With a learned potential, we obtain for melt-quenched amorphous S66.4Se17.6Sb16 (remark: the network and its density may be an artifact of the potential) an average CN of 2.171.

With r²SCAN+rVV10, we obtain for amorphous In14Sb10Se76 a mean coordination number (MCN) of 2.600.

With r²SCAN+rVV10, we obtain for melt-quenched amorphous Si68C22O10 (mass density 2.239 g cm⁻³) (remark: a learned potential made the glass) a mean coordination number (MCN) of 3.647.

Calculations on melt-quenched amorphous Se57Sb38S5 with r²SCAN+rVV10 yield a mean coordination number (MCN) of 2.470.

Calculations on melt-quenched amorphous Se67Sb20As13 with a learned potential (remark: the network and its density may be an artifact of the potential) yield an average CN of 2.433.

With DFT (r2SCAN), we obtain for a-Mn35Co31B20P14 (remark: a learned potential made the glass) a mean coordination number (MCN) of 11.365 and a bond length averaged over all bonds of 2.454 Å.

Calculations on melt-quenched amorphous S73Se16Sb11 with r²SCAN+rVV10 yield a mean coordination number (MCN) of 2.115 and a formation energy per atom (E_form) of 0.009 eV atom⁻¹.

Calculations on amorphous As14Sb10Si9S67 with a learned potential (remark: the network and its density may be an artifact of the potential) yield an average CN of 2.429.

Calculations on melt-quenched amorphous Se88Sb12 with r²SCAN+rVV10 yield a mean coordination number (MCN) of 2.125 and a formation energy per atom (E_form) of 0.006 eV atom⁻¹.